DFT results

[r²SCAN] AlCTa2 MAX phase, temperature: 600 K (remark: metallic, and in good metals electrons carry most of the heat; by r2SCAN, their part is 55 W/(m K) at 300 K; the lattice part leaves out scattering by electrons, so may be too high): κ_lat (a axis) = 22 W m-1 K-1, κ_lat (b axis) = 22 W m-1 K-1, lattice thermal conductivity along [001] = 9.7 W m-1 K-1
[HSE06 + spin-orbit coupling] GaS3Sc (space group Pnma, #62), electrons: peak thermoelectric power factor per relaxation time at 300 K for a thermopower magnitude of 100 μV/K or more = 14 ×10¹⁰ W/(m K² s)